the gas-phase reaction [In(OiPr)]2 → 2 In(OiPr); PBE0-D3(BJ) (remark: not checked against measurements); dissociation enthalpy at 298 K: 148.8 kJ/mol; reaction entropy at 298 K and 1 bar: 202 J/(mol K)
gas-phase reaction SnH3(OtBu) → SnH3(OH) + Me2C=CH2; ωB97M-V//PBE0-D3(BJ) (remark: not checked against measurements); activation enthalpy at 298 K (one step): 244.9 kJ/mol; Gibbs energy of activation at 298 K and 1 bar (one step): 240 kJ/mol; Gibbs energy of activation at 500 K and 1 bar (one step): 237 kJ/mol; Gibbs energy of activation at 700 K and 1 bar (one step): 234 kJ/mol